rev-vdW-DF2 run on Cu(Me-amd) adsorbed on Al-terminated θ-CuAl2(001) precovered with 2.7 CH3CH(CH2)CH3 per nm², 1.46 nm² cell, Me-amd: N,N'-dimethylacetamidinate (remark: the surface itself rearranges; the search may have missed a lower arrangement of the layer) finished: nearest-neighbour Cu_ads–Al_surf distance = 2.37 Å, shortest bond between an Cu atom of the adsorbate and an Cu atom of the surface = 2.56 Å, nearest-neighbour N_ads–Al_surf distance = 1.92 Å, d_max(C-N) within the adsorbate = 1.46 Å, C–C bond distance in the adsorbate = 1.51 Å, Cu–N bond distance in the adsorbate = 1.97 Å